Simulation summary

1. Cl2NaTl in No. 123: GW (G0W0@PBE) calculated energy gap 4.51 eV
2. CdMgTe4Zn2 in No. 8, +1.5% biaxial strain in the (001) plane: LDA calculated energy gap 1.16 eV
3. BaAl2HfO6 in P21/m: PBEsol calculated energy gap 2.25 eV
4. AgAsBa in No. 194: PBEsol calculated energy gap 0.00 eV